Computed values

According to PBEsol+SOC, ScIrCoSn [F-43m] has a N(E) within ~0.2 eV of E_F of 0.342 states/eV per atom, a highest spin magnetic moment among all atomic sites of 1.013 μ_B and a highest atom-resolved orbital moment m_L in absolute value of 0.023 μ_B. At the r²SCAN level, Zr2Co6B [Fm-3m] shows a N(E) within ~0.2 eV of E_F of 0.324 states/eV per atom, a spin polarization near E_F of -81.74 % and a highest spin magnetic moment among all atomic sites of 0.735 μ_B. At the r²SCAN level, Zr2ScN [P63/mmc] shows a N(E) within ~0.2 eV of E_F of 0.955 states/eV per atom. At the PBEsol level, Mn2Fe5Pd3 [P2/m] (remark: doubtful) shows a N(E) within ~0.2 eV of E_F of 0.938 states/eV per atom, a spin polarization near E_F of -2.33 % and a highest spin magnetic moment among all atomic sites of 2.854 μ_B. According to r²SCAN, Fe2Co4Pd [R3m] has a N(E) within ~0.2 eV of E_F of 0.784 states/eV per atom, a spin polarization near E_F of -64.60 % and a highest spin magnetic moment among all atomic sites of 2.798 μ_B. At the r2SCAN+rVV10 level, CsCl-type RhIn [Pm-3m] ((110) plane strained biaxially by +1%, remaining dimensions unchanged) shows a N(E) within ~0.2 eV of E_F of 0.585 states/eV per atom, a mean magnitude of the group velocity on the Fermi surface of 3.884 10⁵ m/s, a total energy per atom referenced to zero strain of 3.643 meV per atom and a mean in-plane stress (negative in compression) of 3.672 GPa. According to r2SCAN+D3(BJ), Au3TeSe3Br [R3m] (fixed Ag3TeSe3Br cell) (remark: doubtful: the cell's symmetry or starting geometry may have kept it from a lower structure) has a N(E) within ~0.2 eV of E_F of 0.076 states/eV per atom. At the LDA (VWN) level, purple plague (AuAl2) shows a N(E) within ~0.2 eV of E_F of 0.305 states/eV per atom and a mean magnitude of the group velocity on the Fermi surface of 10.89 10⁵ m/s. According to PBEsol, ZnSnBi2 [Pmmn] (+2% uniaxial strain along [001]) has a N(E) within ~0.2 eV of E_F of 0.468 states/eV per atom, a total energy per atom referenced to zero strain of 0.910 meV per atom and a longitudinal stress in uniaxial tension (+) or compression (−) of 0.489 GPa. According to PBEsol, Sr2Ag2PSb [P-6m2] has a N(E) within ~0.2 eV of E_F of 0.070 states/eV per atom, a G_Hill of 32.28 GPa, a Young's modulus E in the Hill approximation of 80.84 GPa, a C11 of 128.3 GPa, a C12 of 55.12 GPa and a C13 of 25.74 GPa. According to TPSS, alpha-Mg (biaxially strained by +2% in the (0001) plane) (remark: doubtful) has a N(E) within ~0.2 eV of E_F of 0.391 states/eV per atom. At the v2-sregTM level, L12 Fe3Pt [Pm-3m] (+4.5% uniaxial strain along [110]) (remark: doubtful: the cells may differ in a second way, such as a distortion that only some of them made, so their differences needn't come from the stated change) shows a N(E) within ~0.2 eV of E_F of 0.757 states/eV per atom. At the r²SCAN level, RhPd4Zn5 [P4/mmm] (uniaxially strained by +2% along [001]) shows a N(E) within ~0.2 eV of E_F of 0.300 states/eV per atom, a total energy per atom referenced to zero strain of 2.332 meV per atom and a longitudinal stress in uniaxial tension (+) or compression (−) of 2.502 GPa. According to r²SCAN, Sc2NbSb [P4/mmm] has a N(E) within ~0.2 eV of E_F of 1.138 states/eV per atom and a mean magnitude of the group velocity on the Fermi surface of 2.947 10⁵ m/s. According to LAK, Mg2Sc2Li [I4/mmm] (remark: doubtful: the average over energy may be far from the value at the Fermi level itself, and can even change the other way) has a N(E) within ~0.2 eV of E_F of 0.783 states/eV per atom. According to HISS, Fe2AuNi4 [Imm2] has a N(E) within ~0.2 eV of E_F of 0.242 states/eV per atom, a spin polarization near E_F of -26.92 % and a highest spin magnetic moment among all atomic sites of 3.431 μ_B. At the BEEF-vdW level, L21 UNi2In shows a N(E) within ~0.2 eV of E_F of 1.731 states/eV per atom and a mean magnitude of the group velocity on the Fermi surface of 1.661 10⁵ m/s. At the optB88-vdW level, La2Pd4Al3Si [P-4m2] ((100) plane strained biaxially by +2.4%, remaining dimensions unchanged) (remark: doubtful) shows a N(E) within ~0.2 eV of E_F of 0.634 states/eV per atom. According to r2SCAN-L, ordered Ge0.5Si3.5C [Imm2] has a N(E) within ~0.2 eV of E_F of 0.053 states/eV per atom. At the mBEEF level, ordered WSe0.5Te1.5 [Pm] (biaxially strained by +1.5% in the (001) plane) shows a N(E) within ~0.2 eV of E_F of 0.183 states/eV per atom. According to r2SCAN+SOC, Hf2Zr2NbN5 [R-3m] (remark: doubtful) has a N(E) within ~0.2 eV of E_F of 0.366 states/eV per atom. According to HSE12, Hf2ZrN2 [R3m] has a N(E) within ~0.2 eV of E_F of 0.190 states/eV per atom. According to PBEsol, TiCuB [P-3m1] (biaxially strained by +1.5% in the (0001) plane) (remark: doubtful: the average over energy may be far from the value at the Fermi level itself, and can even change the other way) has a N(E) within ~0.2 eV of E_F of 0.441 states/eV per atom. According to r²SCAN, Au4Ga3Sb3 [P3m1] has a N(E) within ~0.2 eV of E_F of 0.358 states/eV per atom, a G_Hill of 10.25 GPa, a Young's modulus E in the Hill approximation of 29.59 GPa, a C11 of 108.8 GPa, a C12 of 74.20 GPa and a C13 of 73.33 GPa.